Simulation summary

transition-state theory on rev-vdW-DF2//r2SCAN+rVV10 gives H2 adsorbed on methylated amorphous SiO2 (a model of SiOCH), with 2.8 Si-CH3 and 1.4 OH per nm², carrying the product of O-H* + Ru(EtCp)2 → O-Ru(EtCp)* + EtCpH (cell footprint 1.45 nm²) (remark: not checked against measurements; one patch of a glass that a learned potential made; the precursor's own reaction is doubtful; the slab may have a lower form) a k$_{B}$ T² d ln k$_{des}$/dT for molecular desorption at 250 °C of 0.33 eV, a common logarithm of k$_{des}$ in s⁻¹ for the molecularly adsorbed species leaving intact at 150 °C of 11.3, a common logarithm of k$_{des}$ in s⁻¹ for the molecularly adsorbed species leaving intact at 250 °C of 12.1, a common logarithm of k$_{des}$ in s⁻¹ for the molecularly adsorbed species leaving intact at 350 °C of 12.6 and a common logarithm of k$_{des}$ in s⁻¹ for the molecularly adsorbed species leaving intact at 450 °C of 12.9.
transition-state theory on optB88-vdW//r2SCAN+rVV10 gives H2 adsorbed on a full inhibitor layer of acetylacetone (enol) (bound by Hacac + NH2* → C5H7O2* + NH3; 3.4 per nm²) on amorphous Si$_{3}$N$_{4}$ with 4.3×10¹⁴ cm⁻² NH$_{2}$ and 4.3×10¹⁴ cm⁻² NH (cell footprint 1.16 nm²) (remark: r2SCAN+rVV10 missed its lab check on layers' densities and losses; one patch of a glass that a learned potential made; the slab has a lower form) a k$_{B}$ T² d ln k$_{des}$/dT for molecular desorption at 250 °C of 0.02 eV, a common logarithm of k$_{des}$ in s⁻¹ for the molecularly adsorbed species leaving intact at 150 °C of 12.6, a common logarithm of k$_{des}$ in s⁻¹ for the molecularly adsorbed species leaving intact at 250 °C of 12.6, a common logarithm of k$_{des}$ in s⁻¹ for the molecularly adsorbed species leaving intact at 350 °C of 12.6 and a common logarithm of k$_{des}$ in s⁻¹ for the molecularly adsorbed species leaving intact at 450 °C of 12.6.